Computed values

PET-MAD-S 1.6 (machine-learned potential) run on ZrGe₂N₄ (#122) finished: highest zone-centre vibration of the computed cell = 816.5 cm⁻¹
MACE-MPA-0 (machine-learned potential) run on CsRb3Pd2H4 (Amm2) finished: highest zone-centre vibration of the computed cell = 1689 cm⁻¹, energy of mixing from Cs2PdH2 and Rb2PdH2 in the I4/mmm structure = 4.677 meV/atom
MACE-MPA-0 (machine-learned potential) run on Be₄Si₃GeP₂Sb₂As₄ (#1) finished: highest zone-centre vibration of the computed cell = 561.2 cm⁻¹, energy of mixing from Be2Ge2PSbAs2 and Be2Si2PSbAs2 in the P1 structure = -3.774 meV/atom
DFT-PBEsol run on Ca2Mg10AlIn2Ga (C2) finished: highest zone-centre vibration of the computed cell = 281.5 cm⁻¹
SG4 run on Mo₃Sb (#223) finished: highest zone-centre vibration of the computed cell = 247.6 cm⁻¹, Poisson's ratio (Hill average) = 0.311, longitudinal speed of sound in a polycrystal = 6.042 km/s, transverse speed of sound in a polycrystal = 3.167 km/s, elastic Debye temperature = 416.7 K
SevenNet-l3i5 (machine-learned potential) run on Ga2Si2O7 (C2/m) finished: highest zone-centre vibration of the computed cell = 1191 cm⁻¹
MACE-MPA-0+D3(BJ) (machine-learned potential) run on Bi₃Sr₃BaLiO₁₂ (#166) finished: highest zone-centre vibration of the computed cell = 723.1 cm⁻¹
PET-OMat-S (machine-learned potential) run on Pt₅Mg₂As₂ (#123) finished: highest zone-centre vibration of the computed cell = 303.0 cm⁻¹
DFT-PBEsol run on NaCl-type lanthanum arsenide finished: highest zone-centre vibration of the computed cell = 153.0 cm⁻¹
PET-MAD-S 1.6 (machine-learned potential) run on ReRa₂AgS₄O₂ (#139) finished: highest zone-centre vibration of the computed cell = 830.4 cm⁻¹
MACE-MPA-0 (machine-learned potential) run on CaCdOS (Pmm2) finished: highest zone-centre vibration of the computed cell = 438.0 cm⁻¹
DFT-HSE06 run on TaIrNi4 (F-43m) finished: highest zone-centre vibration of the computed cell = 428.8 cm⁻¹, Poisson's ratio (Hill average) = 0.305, longitudinal speed of sound in a polycrystal = 5.566 km/s, transverse speed of sound in a polycrystal = 2.948 km/s, elastic Debye temperature = 430.2 K